Computed values

* S vacancy with added NH near the interface of amorphous HfO2 on single-layer MoS2, located in the single layer of MoS2, 1.5 Å off interface #1: HISS (remark: one site in one model; shallow levels aren't counted; the passivant doesn't stay bonded at the defect; includes a wider rearrangement of the stack) stable charge q (E_F at the ML MoS2 VBM) 2 e, equilibrium charge state (E_F at the 1L-MoS2 CBM) 0.00 e